Compound	Symmetry	System	Method	Remark	Binding energy of the complex (positive if bound) for Fermi level at the host's own trapped hole's level [eV]
monoclinic HfO2	P2_1/c, #14	Ba_Hf-Mg_Hf	HSE06 hybrid DFT	the host may rearrange around Ba_Hf–Mg_Hf(0); the host may rearrange around Ba_Hf(+1); a lower state of Ba_Hf(+1) may be missing; the host may rearrange around Mg_Hf(+2)	0.50